Calculated properties

* non-crystalline In–Ga–Zn oxide with [In]:[Ga]:[Zn] = 1:3:2, O atom (bonded to 1 In and 3 Zn; 3.73 Å from the defect) at an O vacancy (charge +2; the missing O was bonded to 3 Ga; nearest metals Ga at 1.9 Å, Ga at 1.9 Å, Ga at 2.4 Å, Zn at 2.7 Å and Zn at 3.1 Å): LAK on r²SCAN geometries (remark: such values missed their lab check; a learned potential made the glass) ¹⁷O C_Q 2.08 MHz
* amorphous InGaZnO4 (cooled at 3 K/ps), O atom (bonded to 2 In and 1 Ga at 1.81 to 2.20 Å), defect-free, quenched sample 4: LAK on r²SCAN geometries (remark: such values missed their lab check; a learned potential made the glass) ¹⁷O C_Q 3.46 MHz
* amorphous In-Ga-Zn oxide (In:Ga:Zn = 3:1:2), O atom (bonded to 2 In and 1 Zn; to 2 In and 2 Zn without the defect; 3.11 Å from the defect) at an O vacancy (charge 0; the missing O was bonded to 2 In and 1 Ga; nearest metals In at 1.5 Å, In at 1.6 Å, Ga at 2.9 Å, Ga at 3.1 Å and In at 3.4 Å): LAK on r²SCAN geometries (remark: such values missed their lab check; a learned potential made the glass; it may ionize in a larger cell; includes a lasting rearrangement of the glass) ¹⁷O C_Q 4.39 MHz
* non-crystalline In–Ga–Zn oxide with [In]:[Ga]:[Zn] = 5:1:6, O atom (neighbours Zn at 1.94 Å (which has 4 O), Zn at 2.10 Å (5 O), In at 2.13 Å (4 O), In at 2.18 Å (5 O); 2.85 Å from the defect) at interstitial H (charge -1; as H on metal; nearest metals In at 1.9 Å, Zn at 1.9 Å, Zn at 3.0 Å, In at 3.1 Å and In at 3.3 Å): LAK on r²SCAN geometries (remark: such values missed their lab check; a learned potential made the glass; usually not the lowest form at this charge) ¹⁷O C_Q 2.25 MHz, quadrupolar asymmetry parameter η<sub>Q</sub> 0.13
* non-crystalline In–Ga–Zn oxide with [In]:[Ga]:[Zn] = 10:1:1, O atom (bonded to 4 In; 3.92 Å from the defect) at interstitial H (charge -1; as H on metal; nearest metals In at 1.8 Å, In at 1.8 Å, In at 3.2 Å, In at 3.3 Å and In at 3.5 Å): r2SCAN meta-GGA (remark: such values missed their lab check; a learned potential made the glass; usually not the lowest form at this charge; includes a lasting rearrangement of the glass) ¹⁷O C_Q 3.08 MHz, quadrupolar asymmetry parameter η<sub>Q</sub> 0.74
* non-crystalline In–Ga–Zn oxide with [In]:[Ga]:[Zn] = 2:1:2, O atom (bonded to 1 In, 2 Ga and 1 Zn at 1.89 to 2.48 Å), defect-free, melt-quenched sample 4: HSE06 on r²SCAN geometries (remark: such values missed their lab check; a learned potential made the glass; the sign means little, as η is near 1) ¹⁷O C_Q -1.65 MHz
* amorphous In-Ga-Zn oxide (In:Ga:Zn = 4:1:1), O atom (bonded to 2 In and 1 Ga; 3.98 Å from the defect) at an O vacancy holding one H (charge -1; as H on metal; the missing O was bonded to 2 In and 1 Ga; nearest metals In at 1.7 Å, In at 1.8 Å, In at 2.1 Å, In at 3.0 Å and In at 3.6 Å): r2SCAN meta-GGA (remark: such values missed their lab check; a learned potential made the glass; it may ionize in a larger cell; metals trap two of the electrons, and in HSE06 such forms are almost never as stable as charge +1) ¹⁷O C_Q 4.93 MHz, quadrupolar asymmetry parameter η<sub>Q</sub> 0.32
* non-crystalline In–Ga–Zn oxide with [In]:[Ga]:[Zn] = 5:1:3, O atom (bonded to 2 In and 1 Zn; 2.33 Å from the defect) at an O vacancy (charge 0; the missing O was bonded to 2 In, 1 Ga and 1 Zn; nearest metals In at 1.6 Å, In at 2.0 Å, Zn at 2.5 Å, Ga at 2.8 Å and Zn at 3.6 Å): LAK on r²SCAN geometries (remark: such values missed their lab check; a learned potential made the glass; the sign means little, as η is near 1) ¹⁷O C_Q 2.81 MHz
* Ga<sub>2</sub>O<sub>3</sub> (amorphous), O atom (bonded to 3 Ga; 2.30 Å from the defect) at an O vacancy holding one H (charge -1; as H on metal; the missing O was bonded to 3 Ga; nearest metals Ga at 1.8 Å, Ga at 1.9 Å, Ga at 2.4 Å, Ga at 3.3 Å and Ga at 3.6 Å): r2SCAN meta-GGA (remark: such values missed their lab check; a learned potential made the glass; metals trap two of the electrons, and in HSE06 such forms are almost never as stable as charge +1) ¹⁷O C_Q 6.09 MHz, quadrupolar asymmetry parameter η<sub>Q</sub> 0.28
* non-crystalline In–Ga–Zn oxide with [In]:[Ga]:[Zn] = 3:2:1, O atom (bonded to 2 Ga and 2 Zn; 3.02 Å from the defect) at interstitial H (charge -1; as a hydroxyl; nearest metals Zn at 2.6 Å, Ga at 2.6 Å, In at 2.8 Å, Ga at 2.9 Å and Zn at 3.3 Å): r2SCAN meta-GGA (remark: such values missed their lab check; a learned potential made the glass; metals trap two of the electrons, and in HSE06 such forms are almost never as stable as charge +1; includes a lasting rearrangement of the glass) ¹⁷O C_Q -3.14 MHz, quadrupolar asymmetry parameter η<sub>Q</sub> 0.43
* amorphous indium gallium oxide with an atomic In:Ga ratio of 2:1, O atom (bonded to 2 In and 2 Ga at 1.92 to 2.26 Å), defect-free, melt-quenched sample 2: HSE06 on r²SCAN geometries (remark: such values missed their lab check; a learned potential made the glass) ¹⁷O C_Q 1.83 MHz
* non-crystalline In–Ga–Zn oxide with [In]:[Ga]:[Zn] = 2:1:1, O atom (bonded to 1 Ga and 2 Zn; 3.38 Å from the defect) at an O vacancy holding two H (charge 0; as two H on metals; the missing O was bonded to 2 Ga and 1 Zn; nearest metals Ga at 1.9 Å, Zn at 1.9 Å, Ga at 2.2 Å, Ga at 2.8 Å and In at 3.6 Å): LAK on r²SCAN geometries (remark: such values missed their lab check; a learned potential made the glass; includes a lasting rearrangement of the glass) ¹⁷O C_Q 4.48 MHz
* amorphous In-Ga-Zn oxide (In:Ga:Zn = 1:1:4), O atom (bonded to 1 Ga and 3 Zn at 1.86 to 2.03 Å), defect-free, quenched sample 3: r²SCAN with semicore states (remark: such values missed their lab check; a learned potential made the glass) ¹⁷O C_Q -2.66 MHz
* amorphous In-Ga-Zn oxide (In:Ga:Zn = 1:3:6), O atom (bonded to 1 Ga and 3 Zn; 3.05 Å from the defect) at an O vacancy holding one H (charge +1; as H on metal; the missing O was bonded to 1 In and 2 Zn; nearest metals Zn at 1.9 Å, In at 2.1 Å, Zn at 2.4 Å, Zn at 3.0 Å and Zn at 3.0 Å): LAK on r²SCAN geometries (remark: such values missed their lab check; a learned potential made the glass) ¹⁷O C_Q -0.58 MHz
* amorphous indium zinc oxide with an atomic In:Zn ratio of 5:1, O atom (bonded to 3 In and 1 Zn; 2.71 Å from the defect) at an O vacancy holding one H (charge -1; as H on metal; the missing O was bonded to 3 In; nearest metals In at 1.9 Å, In at 2.0 Å, In at 2.4 Å, In at 2.7 Å and Zn at 4.0 Å): HSE06 on r²SCAN geometries (remark: such values missed their lab check; a learned potential made the glass; the structure isn't a minimum in HSE06; it may ionize in a larger cell; metals trap two of the electrons, and in HSE06 such forms are almost never as stable as charge +1) ¹⁷O C_Q 3.88 MHz
* amorphous In-Zn oxide (In:Zn = 1:3), O atom (bonded to 4 Zn; 3.89 Å from the defect) at interstitial H (charge +1; as a hydroxyl; nearest metals Zn at 2.4 Å, Zn at 2.4 Å, Zn at 2.5 Å, Zn at 2.9 Å and Zn at 2.9 Å): r2SCAN meta-GGA (remark: such values missed their lab check; a learned potential made the glass; the sign means little, as η is near 1) ¹⁷O C_Q -1.86 MHz, quadrupolar asymmetry parameter η<sub>Q</sub> 0.98
* non-crystalline In–Ga–Zn oxide with [In]:[Ga]:[Zn] = 1:4:1, O atom (bonded to 1 In, 2 Ga and 1 Zn at 1.90 to 2.32 Å), defect-free, melt-quenched sample 1: HSE06 on r²SCAN geometries (remark: such values missed their lab check; a learned potential made the glass) ¹⁷O C_Q 4.21 MHz
* amorphous In-Ga-Zn oxide (In:Ga:Zn = 1:2:1), O atom (neighbours Ga at 1.84 Å (which has 4 O), Ga at 1.86 Å (4 O), Zn at 1.90 Å (4 O); 2.65 Å from the defect) at an O vacancy holding one H (charge +1; as H on metal; the missing O was bonded to 3 Ga; nearest metals Ga at 1.7 Å, Ga at 2.7 Å, Zn at 3.2 Å, Ga at 3.3 Å and Zn at 3.5 Å): r2SCAN meta-GGA (remark: such values missed their lab check; a learned potential made the glass) ¹⁷O C_Q 5.80 MHz, quadrupolar asymmetry parameter η<sub>Q</sub> 0.36
* amorphous indium zinc oxide with an atomic In:Zn ratio of 2:1, O atom (bonded to 2 In and 2 Zn; 2.89 Å from the defect) at interstitial H (charge +1; as a hydroxyl; nearest metals Zn at 2.7 Å, In at 2.7 Å, In at 2.9 Å, Zn at 3.0 Å and In at 3.2 Å): r2SCAN meta-GGA (remark: such values missed their lab check; a learned potential made the glass) ¹⁷O C_Q -1.19 MHz, quadrupolar asymmetry parameter η<sub>Q</sub> 0.66
* amorphous gallium zinc oxide with an atomic Ga:Zn ratio of 5:1, O atom (bonded to 3 Ga; 3.04 Å from the defect) at an O vacancy (charge 0; the missing O was bonded to 3 Ga; nearest metals Ga at 1.4 Å, Ga at 1.5 Å, Ga at 2.1 Å, Ga at 3.2 Å and Ga at 3.3 Å): r2SCAN meta-GGA (remark: such values missed their lab check; a learned potential made the glass) ¹⁷O C_Q 5.75 MHz, quadrupolar asymmetry parameter η<sub>Q</sub> 0.76
* non-crystalline In–Ga–Zn oxide with [In]:[Ga]:[Zn] = 2:2:1, O atom (bonded to 3 In and 1 Ga; 3.09 Å from the defect) at interstitial H (charge -1; as a hydroxyl; nearest metals Ga at 2.6 Å, In at 2.6 Å, Ga at 2.6 Å, In at 2.7 Å and Ga at 3.1 Å): r2SCAN meta-GGA (remark: such values missed their lab check; a learned potential made the glass; it may ionize in a larger cell; metals trap two of the electrons, and in HSE06 such forms are almost never as stable as charge +1) ¹⁷O C_Q 2.44 MHz, quadrupolar asymmetry parameter η<sub>Q</sub> 0.66
* non-crystalline In–Ga–Zn oxide with [In]:[Ga]:[Zn] = 4:2:3, O atom (bonded to 3 In; 2.65 Å from the defect) at interstitial H (charge +1; as a hydroxyl; nearest metals In at 2.6 Å, In at 2.6 Å, In at 2.7 Å, Ga at 2.8 Å and In at 3.0 Å): LAK on r²SCAN geometries (remark: such values missed their lab check; a learned potential made the glass) ¹⁷O C_Q 5.25 MHz
* non-crystalline In–Ga–Zn oxide with [In]:[Ga]:[Zn] = 1:1:2, O atom (bonded to 1 In and 2 Zn at 1.83 to 2.04 Å), defect-free, melt-quenched sample 6: HSE06 on r²SCAN geometries (remark: such values missed their lab check; a learned potential made the glass) ¹⁷O C_Q 5.17 MHz
* non-crystalline In–Ga–Zn oxide with [In]:[Ga]:[Zn] = 3:1:1, O atom (bonded to 1 In, 1 Ga and 1 Zn at 1.81 to 2.05 Å), defect-free, melt-quenched sample 2: LAK on r²SCAN geometries (remark: such values missed their lab check; a learned potential made the glass) ¹⁷O C_Q 3.78 MHz